According to HSE06 hybrid DFT, TiRh4Al3 intermetallic (P4/mmm) has a DOS near EF (about ±0.4 eV) of 0.379 states/eV per atom. At the HSE06 hybrid DFT level, Cu substituting for Pd (CuPd) (site 4 of 4) in TaPd3 intermetallic (P21/m) (substitution level 1/24) shows a DOS near EF (about ±0.4 eV) of 0.332 states/eV per atom. According to optB86b-vdW, a neutral vacancy on the Zr sublattice (VZr) in ZrMoSeTe3 (P3m1) (supercell of 24 atoms) has a DOS near EF (about ±0.4 eV) of 0.199 states/eV per atom. At the r2SCAN meta-GGA level, Zr3Ti4NiSi8 (Pm) shows a DOS near EF (about ±0.4 eV) of 0.445 states/eV per atom. At the DFT (PBEsol) level, Pt3Al2 intermetallic (P63/mmc) shows a DOS near EF (about ±0.4 eV) of 0.213 states/eV per atom, a G_Hill of 85.98 GPa, a polycrystalline Young's modulus (Hill) of 222.4 GPa, a stiffness matrix element C11 of 370.9 GPa, a stiffness matrix element C12 of 138.1 GPa and a stiffness matrix element C13 of 85.56 GPa. At the AM05 level, the tungsten molybdenum nitride W2MoN3 (P-6m2) shows a DOS near EF (about ±0.4 eV) of 0.517 states/eV per atom. According to vdW-DF3-opt2, O substituting for N (ON) in Hf4TiCN4 (I4/m) (substitution level 1/16) has a DOS near EF (about ±0.4 eV) of 0.325 states/eV per atom. According to HSE06 hybrid DFT, a neutral vacancy on the Al sublattice (VAl) in ordered CaGa0.5Al0.5 (Cmcm) (supercell of 32 atoms) has a DOS near EF (about ±0.4 eV) of 0.463 states/eV per atom. According to r2SCAN meta-GGA, a neutral vacancy on the Ga sublattice (VGa) (7-fold site) in Ni3Ga7 intermetallic (Im-3m) (supercell of 40 atoms) has a DOS near EF (about ±0.4 eV) of 0.296 states/eV per atom. At the r2SCAN meta-GGA level, a neutral vacancy on the Se sublattice (VSe) (next to 1 Ga and 3 Mn) in copper manganese gallium selenide CuMn4GaSe8 (I-4m2) (supercell of 28 atoms) shows a DOS near EF (about ±0.4 eV) of 0.351 states/eV per atom, a spin polarization around the Fermi energy of 97.79 %, a total magnetization of the cell of 32 μB and a largest on-site spin moment of 4.139 μB. According to HSEsol, Ag substituting for Pd (AgPd) (14-fold site) in palladium boride Pd3B (Pnma) (doped with 8.33% silver) has a DOS near EF (about ±0.4 eV) of 0.287 states/eV per atom. According to HSE06 hybrid DFT, Ti2Nb4CN5 (P1) has a DOS near EF (about ±0.4 eV) of 0.340 states/eV per atom.